Simulation summary

We ran PBEsol on HSE06 geometries on an O-on-C substitution adjacent to a C vacancy defect (O$_{C}$–v$_{C}$) in 4H-SiC (4H polytype, charge +1, spin 1/2, on the hexagonal site of C and the quasi-cubic site of C, about Cs symmetry, nucleus: Si with 2 C at 2.02 to 2.03 Å and 3 Si at 2.35 to 2.63 Å, 2.62 Å from the atom with the most spin) and found that its net spin on the atom (in its Voronoi cell) is 0.114 electrons.

When a Tc interstitial (Tc$_{i}$) in c-Si (charge -1, spin 1, about Td symmetry, nucleus: Si with 4 Si at 2.35 to 2.38 Å and 1 Tc at 2.72 Å, 2.72 Å from the atom with the most spin, mean of 6 alike) is calculated with PBEsol on HSE06 geometries (remark: sensitive to the k-mesh), the net spin on the atom (in its Voronoi cell) is 0.018 electrons.

When a N-on-O substitution adjacent to a P-on-Si substitution (N$_{O}$–P$_{Si}$) in low quartz (SiO$_2$) (charge -1, spin 1/2, about C1 symmetry, nucleus: Si with 4 O at 1.61 to 1.62 Å, 3.03 Å from the atom with the most spin) is calculated with DD-PBE0 on HSE06 geometries (remark: this charge is never the stable one), the net spin on the atom (in its Voronoi cell) is 0.005 electrons.

We ran DD-PBE0 on HSE06 geometries on a vacancy of Si next to interstitial O in β-Si3N4 (space group P63/m) (charge +3, spin 1/2, about C1 symmetry, nucleus: Si with 4 N at 1.71 to 1.77 Å, 2.68 Å from the atom with the most spin) and found that its net spin on the atom (in its Voronoi cell) is 0.018 electrons.

When a F-on-O substitution (F$_{O}$) in monoclinic HfO$_2$ (space group P2$_1$/c) (charge 0, spin 1/2, on the O site with 3 Hf at a mean 2.08 Å, about C1 symmetry, nucleus: Hf with 7 O at 2.07 to 2.25 Å, 3.2 Å from the atom with the most spin) is calculated with DD-PBE0 on HSE06 geometries, the net spin on the atom (in its Voronoi cell) is 0.156 electrons.